Calculated properties

α-NaFeO2-type SrHfN2 by a calculation of effective masses (r2SCAN on HSE06's structure, without spin-orbit coupling) → average hole effective mass (r2SCAN) 0.53 m_e, electron effective mass for density of states calculations 0.77 m_e, electron effective mass in the lightest direction 0.28 m_e, heaviest principal electron mass 0.30 m_e, splitting between the lowest and next conduction bands at the conduction band minimum 4.82 eV, DOS effective mass m_d* for holes 0.93 m_e
RbKO2 (P-62m) by a calculation of effective masses (r2SCAN on HSE06's structure, without spin-orbit coupling) → average hole effective mass (r2SCAN) 7.11 m_e, electron effective mass for density of states calculations 0.75 m_e, electron effective mass in the lightest direction 0.72 m_e, heaviest principal electron mass 0.87 m_e, splitting between the lowest and next conduction bands at the conduction band minimum 0.70 eV, DOS effective mass m_d* for holes 9.37 m_e
YCuSe2 (P3m1) by a calculation of effective masses (r2SCAN on HSE06's structure, without spin-orbit coupling) → average hole effective mass (r2SCAN) 0.70 m_e, electron effective mass for density of states calculations 2.33 m_e, electron effective mass in the lightest direction 0.60 m_e, heaviest principal electron mass 2.64 m_e, splitting between the lowest and next conduction bands at the conduction band minimum 2.01 eV, DOS effective mass m_d* for holes 1.18 m_e
CaGaSiN3 (Cc) by a calculation of effective masses (r2SCAN on HSE06's structure, without spin-orbit coupling) → average hole effective mass (r2SCAN) 2.79 m_e, electron effective mass for density of states calculations 1.00 m_e, electron effective mass in the lightest direction 0.69 m_e, heaviest principal electron mass 1.80 m_e, splitting between the lowest and next conduction bands at the conduction band minimum 0.13 eV, DOS effective mass m_d* for holes 4.78 m_e
RaPoO3 (R3c) by a calculation of effective masses (r2SCAN on HSE06's structure, without spin-orbit coupling) → average hole effective mass (r2SCAN) 0.78 m_e, electron effective mass for density of states calculations 1.59 m_e, electron effective mass in the lightest direction 0.55 m_e, heaviest principal electron mass 0.75 m_e, splitting between the lowest and next conduction bands at the conduction band minimum 0.04 eV, DOS effective mass m_d* for holes 0.76 m_e
lead indium niobate (Cm) by a calculation of effective masses (r2SCAN on HSE06's structure, without spin-orbit coupling) → average hole effective mass (r2SCAN) 0.88 m_e, electron effective mass for density of states calculations 0.49 m_e, electron effective mass in the lightest direction 0.43 m_e, heaviest principal electron mass 0.57 m_e, splitting between the lowest and next conduction bands at the conduction band minimum 0.66 eV, DOS effective mass m_d* for holes 0.96 m_e
SrCaO2 (I4_1/amd) by a calculation of effective masses (r2SCAN on HSE06's structure, without spin-orbit coupling) → average hole effective mass (r2SCAN) 1.46 m_e, electron effective mass for density of states calculations 0.66 m_e, electron effective mass in the lightest direction 0.45 m_e, heaviest principal electron mass 1.08 m_e, splitting between the lowest and next conduction bands at the conduction band minimum 0.97 eV, DOS effective mass m_d* for holes 6.21 m_e
KHf2N3 (I4/mmm) by a calculation of effective masses (r2SCAN on HSE06's structure, without spin-orbit coupling) → average hole effective mass (r2SCAN) 0.60 m_e, electron effective mass for density of states calculations 0.71 m_e, electron effective mass in the lightest direction 0.23 m_e, heaviest principal electron mass 9.47 m_e, splitting between the lowest and next conduction bands at the conduction band minimum 1.70 eV, DOS effective mass m_d* for holes 1.24 m_e
MgHfN2 (I4_1/amd) by a calculation of effective masses (r2SCAN on HSE06's structure, without spin-orbit coupling) → average hole effective mass (r2SCAN) 0.63 m_e, electron effective mass for density of states calculations 0.38 m_e, electron effective mass in the lightest direction 0.20 m_e, heaviest principal electron mass 1.38 m_e, splitting between the lowest and next conduction bands at the conduction band minimum 2.43 eV, DOS effective mass m_d* for holes 1.34 m_e
MgGa2GeN4 (I-42m) by a calculation of effective masses (r2SCAN on HSE06's structure, without spin-orbit coupling) → average hole effective mass (r2SCAN) 1.12 m_e, electron effective mass for density of states calculations 0.21 m_e, electron effective mass in the lightest direction 0.21 m_e, heaviest principal electron mass 0.22 m_e, splitting between the lowest and next conduction bands at the conduction band minimum 1.18 eV, DOS effective mass m_d* for holes 1.93 m_e
thallium gallium disulfide (C2/c) by a calculation of effective masses (r2SCAN on HSE06's structure, without spin-orbit coupling) → average hole effective mass (r2SCAN) 1.00 m_e, electron effective mass for density of states calculations 0.50 m_e, electron effective mass in the lightest direction 0.32 m_e, heaviest principal electron mass 0.67 m_e, splitting between the lowest and next conduction bands at the conduction band minimum 1.62 eV, DOS effective mass m_d* for holes 1.69 m_e
lead metatantalate (P-31m) by a calculation of effective masses (r2SCAN on HSE06's structure, without spin-orbit coupling) → average hole effective mass (r2SCAN) 0.69 m_e, electron effective mass for density of states calculations 2.64 m_e, electron effective mass in the lightest direction 0.77 m_e, heaviest principal electron mass 1.13 m_e, splitting between the lowest and next conduction bands at the conduction band minimum 0.74 eV, DOS effective mass m_d* for holes 0.68 m_e
TeO2 (P21/c) by a calculation of effective masses (r2SCAN on HSE06's structure, without spin-orbit coupling) → average hole effective mass (r2SCAN) 1.21 m_e, electron effective mass for density of states calculations 0.87 m_e, electron effective mass in the lightest direction 0.40 m_e, heaviest principal electron mass 1.85 m_e, splitting between the lowest and next conduction bands at the conduction band minimum 0.70 eV, DOS effective mass m_d* for holes 1.30 m_e
NbSbO4 (C2/c) by a calculation of effective masses (r2SCAN on HSE06's structure, without spin-orbit coupling) → average hole effective mass (r2SCAN) 0.65 m_e, electron effective mass for density of states calculations 1.05 m_e, electron effective mass in the lightest direction 0.32 m_e, heaviest principal electron mass 12.06 m_e, splitting between the lowest and next conduction bands at the conduction band minimum 0.80 eV, DOS effective mass m_d* for holes 0.89 m_e
PZT 50/50 (I4mm) by a calculation of effective masses (r2SCAN on HSE06's structure, without spin-orbit coupling) → average hole effective mass (r2SCAN) 0.58 m_e, electron effective mass for density of states calculations 2.42 m_e, electron effective mass in the lightest direction 0.70 m_e, heaviest principal electron mass 48.53 m_e, splitting between the lowest and next conduction bands at the conduction band minimum 0.93 eV, DOS effective mass m_d* for holes 1.01 m_e
strontium disulfide (I4/mcm) by a calculation of effective masses (r2SCAN on HSE06+D3's structure, without spin-orbit coupling) → average hole effective mass (r2SCAN) 0.52 m_e, electron effective mass for density of states calculations 2.14 m_e, electron effective mass in the lightest direction 0.45 m_e, heaviest principal electron mass 1.77 m_e, splitting between the lowest and next conduction bands at the conduction band minimum 0.64 eV, DOS effective mass m_d* for holes 0.66 m_e